DFT results

BaCuF4 (Cmc21) / r²SCAN / shear elastic modulus: 26.2 GPa / elastic modulus: 68.8 GPa / Poisson's ratio ν: 0.31 / mass per unit volume: 5.34 g/cm3 / inverse volume compressibility: 61.0 GPa / A^U: 0.43
double perovskite NaLaFeWO6 / r²SCAN+U / shear elastic modulus: 52.6 GPa / elastic modulus: 139 GPa / Poisson's ratio ν: 0.32 / mass per unit volume: 6.71 g/cm3 / inverse volume compressibility: 130 GPa / A^U: 0.14